{"compound": "CW", "space_group": "P-6m2, hexagonal", "system": "one F atom captured by the W monovacancy, F with 2 W and 6 C neighbors, including W vacancy formation, chemical potentials from gaseous F2 for F and the pure element for W", "method": "r²SCAN+rVV10 on rescaled r²SCAN geometries", "remark": "not checked against measurements", "solution energy E_sol excluding zero-point energy [eV]": 5.38, "solution energy E_sol with r²SCAN ZPE [eV]": 5.44}
{"compound": "copper substituting for silicon with added hydrogen close to the interface between SiO2 and Si(001)", "system": "distance from interface 1 into the Si: 3.6 Å", "method": "HSE06", "remark": "one site in one model; this method missed its lab check", "isotropic HFCC (63Cu) of the atom with the largest spin population, charge state -1 [MHz]": -46.4}
{"compound": "diamond cubic Si", "system": "interstitial magnesium atom, charge state +1, total spin 1/2, approximate point group Td (-43m)", "method": "PBEsol on HSE06 geometries", "remark": "probably depends on the cell's size; sensitive to the k-mesh", "total net spin on magnesium atoms [electrons]": 0.08, "total net spin on silicon atoms [electrons]": 0.92}
{"compound": "dissociation of adsorbed CH3OH into CH3O* and H* on Ir(211) bearing 1.6 hexafluoroacetylacetonate per nm²", "system": "1.82 nm² cell, hfac: hexafluoroacetylacetonate", "method": "optB88-vdW//rev-vdW-DF2", "remark": "the same calculation in rev-vdW-DF2 missed its lab check on clean surfaces' barriers", "activation energy from the adsorbed reactant [eV]": 0.90, "reverse barrier referenced to the products adsorbed separately [eV]": 1.16}
{"compound": "beta-N4Si3", "space_group": "P6_3/m, hexagonal", "system": "interstitial hydrogen atom neighboring an interstitial hydrogen atom, spin state with total moment 1 μB for defect charge -1 and 0 μB for defect charge -2, metastable form of the defect at charge -2", "method": "HSE06", "remark": "one charge is never the lowest (negative U); the pair isn't bound at some charges; from an extrapolated curve; such barriers missed their lab check, and real ones can be far lower", "Marcus barrier height for electron trapping at the defect with charge -1 [eV]": 0.27, "classical activation energy for hole capture at charge -2, from the CC diagram [eV]": 2.23, "hole capture barrier from Marcus theory (initial charge state -2) [eV]": 1.74}
{"compound": "amorphous SiO2 with 4.1 Si-CH3 per nm²", "system": "one impact of a neutral 25 eV H atom, impact along the surface normal, b = 0.98 Å relative to H 1.2 Å above the top and b = 1.54 Å relative to H 1.4 Å above the top, slab at 0 K, depths from the host's highest atom, sign negative above it", "method": "r²SCAN molecular dynamics", "remark": "one trajectory, not a mean; a learned potential made the glass", "slab kinetic energy at 0.1 fs [eV]": 0.00, "slab kinetic energy at 1 fs [eV]": 0.00, "slab kinetic energy at 2 fs [eV]": 0.00, "slab kinetic energy at 2.9 fs [eV]": 0.00, "slab kinetic energy at 3.8 fs [eV]": 0.01, "slab kinetic energy at 4.7 fs [eV]": 0.03}
{"compound": "hexagonal GaN", "system": "gallium-site germanium neighboring gallium-site cadmium, charge 0, atom: Cd with 4 N at 2.17 to 2.22 Å, part of the defect", "method": "HSE06 ΔSCF on r²SCAN geometries", "remark": "such values missed their lab check, which had only other elements", "Cd 3d core-level shift with respect to Cd_Ga in the -1 charge state [eV]": 0.48}
{"compound": "Ga-Zn-O in the amorphous phase (Ga:Zn at. ratio 5:1)", "system": "O atom (bonded to 2 Ga and 2 Zn; 3.08 Å from the defect) at an O vacancy (charge 0; the missing O was bonded to 3 Ga; nearest metals Ga at 1.2 Å, Ga at 1.7 Å, Ga at 2.6 Å, Ga at 3.1 Å and Ga at 3.1 Å)", "method": "r2SCAN", "remark": "not checked against measurements; a learned potential made the glass; includes a lasting rearrangement of the glass; with the core hole its sign may differ", "initial-state O 1s core-level shift (CLS) from the mean O binding energy in the defect-free film [eV]": -0.18, "O 1s BE shift (initial state only, same atom, defective minus pristine) [eV]": -0.53}